First-principles data

Q: What does r²SCAN give for ordered CaIrIn$_{1.5}$Ga$_{0.5}$ [Cm]?
A: The hyperbolic bandwidth is 0.00 eV and the mean interband ε″ (800–2500 nm) is 27.

Task: estimate the r²SCAN result for Al$_{4}$GaAu$_{3}$La$_{2}$ [P$\bar{4}$m2].
Answer: hyperbolic bandwidth 0.00 eV and mean interband ε″ (800–2500 nm) 28